Calculated properties

Formula	Symmetry	Method	Result
Rh2VGa	#123	r2SCAN	net spin moment 0.00 μ_B/atom
V4Mn5Al	#123	r2SCAN	magnetic polarization J 0.39 T; spin polarisation at the Fermi level 14 %
CuAu3Zn2	Cmmm	r2SCAN	optical reflectivity R at 450 nm 51 %; optical reflectivity R at 550 nm 71 %; optical reflectivity R at 633 nm 90 %; optical reflectivity R at 650 nm 92 %
NdZnSbO	#129	r2SCAN	n-type DOS effective mass 0.31 mₑ; conduction band effective density of states Nc at 300 K 4.4e+18 cm^-3; ΔE to next CB 0.97 eV; mh* 0.34 mₑ; density of states effective mass of holes 2.6 mₑ; effective DOS Nv (T = 300 K) 1.1e+20 cm^-3
Na2MnF5	#14	r²SCAN+U	net spin moment 0.00 μ_B/atom
YNi3Si2	#194	r2SCAN	Y 4d partial density of states at the Fermi level per eV per Y atom 0.87; Ni 3d partial density of states at the Fermi level per eV per Ni atom 0.54; Si 3p partial density of states at the Fermi level per eV per Si atom 0.32
Ge3Te4	R-3m	r²SCAN+rVV10	Ge 4s partial density of states at the Fermi level per eV per Ge atom 0.30; Ge 4p partial density of states at the Fermi level per eV per Ge atom 0.12; Te 5s partial density of states at the Fermi level per eV per Te atom 0.010; Te 5p partial density of states at the Fermi level per eV per Te atom 0.72
La5Sn3As	#193	HSE06	calculated bandgap energy 0.00 eV
CsFeMo2O8	P-3	r²SCAN+U	⟨μ_spin(Fe)⟩ including induced moments 5 Bohr magnetons
Ba2CaAl2P4	#12	r²SCAN+rVV10 shifted to the HSE06 gap	calculated blueshift of the absorption onset from the bandgap 0.29 eV; E_onset (direct absorption, α = 10/μm) 2.46 eV; direct absorption coefficient at 589 nm 2.7 per μm; ideal PCE at 0.5 μm absorber thickness (direct transitions only) 21.6 %
Sc8Ru2Ag	#44	r2SCAN	bulk elastic modulus 83 GPa
Fe3Ni2Pt4	#12	r2SCAN	EFG tensor eigenvalue Vzz for Ni -2.39 ×10²¹ V/m²; electric field gradient asymmetry η at the nickel nucleus 0.03; absolute value of eQV_zz/h at the nickel nucleus 9.35 MHz; highest nuclear quadrupole resonance frequency of nickel 4.68 MHz
CaYIn2	#123	r2SCAN	Ca 3d partial density of states at the Fermi level per eV per Ca atom 0.28; Y 4d partial density of states at the Fermi level per eV per Y atom 0.84; In 5s partial density of states at the Fermi level per eV per In atom 0.036; In 5p partial density of states at the Fermi level per eV per In atom 0.32
LiSrB9O15	#161	r2SCAN	elastic stiffness C11 64.3 GPa; elastic stiffness C12 21.2 GPa; elastic stiffness C13 33.0 GPa; elastic stiffness C33 98.1 GPa; elastic stiffness C44 28.0 GPa; elastic stiffness C14 13.8 GPa
Rb2MnU2Se6	#12	r²SCAN+rVV10	calculated band gap with SOC 0.00 eV
Cs2CuPuI6	C2/m	r²SCAN+U	mean Bader effective charge QB of Cs 0.86 e; mean Bader effective charge QB of Cu 0.38 e; mean Bader effective charge QB of Pu 1.77 e; mean Bader effective charge QB of I -0.65 e